| compound | symmetry | functional | remark | highest optical phonon frequency at Γ [cm^-1] |
|---|---|---|---|---|
| Bi2O6PbZr | R32 | MACE-MPA-0 (machine-learned potential) | without LO-TO splitting | 634 |
| GeSi11 | R3 | DFT (r2SCAN) | without LO-TO splitting | 509 |